First-principles data

Compound, Space group, Method, Cell volume per atom [A^3/atom]
monoclinic Ga2 Ge2 O7, #12, r²SCAN, 11
Ag6InSn, Fm-3m, PET-OMat-S (machine-learned potential), 19